DFT results

## tetragonal CaIr₂Al₂ (No. 129)
DFT-r2SCAN results
mean Bader charge on calcium atoms: 1.44 e
mean Bader charge on iridium atoms: -2.68 e
mean Bader charge on aluminum atoms: 1.95 e

## tetragonal CaY₂Sb₂ (No. 127)
r2SCAN+rVV10 results
mean Bader charge on yttrium atoms: 1.50 e
mean Bader charge on antimony atoms: -1.97 e

## MnAgZn3 (Cmcm)
DFT-r2SCAN results
mean Bader charge on manganese atoms: 0.51 e
mean Bader charge on silver atoms: -0.18 e
mean Bader charge on zinc atoms: -0.11 e

## tetragonal BaPdCuSb₂ (No. 129)
DFT-r2SCAN results
mean Bader charge on barium atoms: 1.29 e
mean Bader charge on palladium atoms: -0.67 e
mean Bader charge on copper atoms: -0.05 e
mean Bader charge on antimony atoms: -0.29 e

## Mg6Sb5 (R-3c)
r2SCAN+rVV10 results
mean Bader charge on magnesium atoms: 1.53 e
mean Bader charge on antimony atoms: -1.84 e

## orthorhombic Sc₃RhAg (No. 63)
DFT-r2SCAN results
mean Bader charge on scandium atoms: 1.26 e
mean Bader charge on rhodium atoms: -2.13 e
mean Bader charge on silver atoms: -1.48 e

## rhombohedral Ca₂Pt₃Ga (No. 166)
DFT-r2SCAN results
mean Bader charge on calcium atoms: 1.38 e
mean Bader charge on platinum atoms: -1.05 e
mean Bader charge on gallium atoms: 0.39 e

## orthorhombic SrTmCuSe₃ (No. 63)
DFT-r2SCAN results
mean Bader charge on strontium atoms: 1.54 e
mean Bader charge on thulium atoms: 1.89 e
mean Bader charge on copper atoms: 0.29 e
mean Bader charge on selenium atoms: -1.24 e

## orthorhombic Ca₂Ag₂Ga (No. 71)
DFT-r2SCAN results
mean Bader charge on calcium atoms: 1.36 e
mean Bader charge on silver atoms: -0.97 e
mean Bader charge on gallium atoms: -0.79 e

## tetragonal BaNi₂Si₂ (No. 129)
DFT-r2SCAN results
mean Bader charge on barium atoms: 1.26 e
mean Bader charge on nickel atoms: -0.74 e
mean Bader charge on silicon atoms: 0.11 e

## cubic ScZrCoCu (No. 216)
DFT-r2SCAN results
mean Bader charge on scandium atoms: 1.48 e
mean Bader charge on zirconium atoms: 1.29 e
mean Bader charge on cobalt atoms: -1.47 e
mean Bader charge on copper atoms: -1.30 e

## Mg2InGa3 (C2/c)
DFT-r2SCAN results
mean Bader charge on magnesium atoms: 1.50 e
mean Bader charge on indium atoms: -0.93 e
mean Bader charge on gallium atoms: -0.69 e

## tetragonal TaPd₆Au (No. 123)
DFT-r2SCAN results
mean Bader charge on tantalum atoms: 1.69 e
mean Bader charge on palladium atoms: -0.24 e
mean Bader charge on gold atoms: -0.24 e

## CuAuF6 (P21/c)
r2SCAN+U results
mean Bader charge on copper atoms: 1.51 e
mean Bader charge on gold atoms: 1.93 e
mean Bader charge on fluorine atoms: -0.57 e

## orthorhombic VPdB (No. 63)
DFT-r2SCAN results
mean Bader charge on vanadium atoms: 1.30 e
mean Bader charge on palladium atoms: -0.49 e
mean Bader charge on boron atoms: -0.82 e

## hexagonal Sc₃RhGa₃Si₂ (No. 189)
DFT-r2SCAN results
mean Bader charge on scandium atoms: 1.52 e
mean Bader charge on rhodium atoms: -1.40 e
mean Bader charge on gallium atoms: -0.08 e
mean Bader charge on silicon atoms: -1.47 e